Calculated properties

| Crystal | Symmetry | Functional | Result |
|---|---|---|---|
| Pr4Si3S12 | R3c | DFT (r2SCAN) | elastic constant (C11) 81.0 GPa; elastic constant (C12) 51.6 GPa; elastic constant (C13) 39.3 GPa; elastic constant (C33) 107 GPa; elastic constant (C44) 24.6 GPa; elastic constant (C14) 5.1 GPa |
| BaCu2Bi2 | P4/nmm | r²SCAN+rVV10 | states at Fermi level with spin-orbit coupling 0.29 per eV per atom |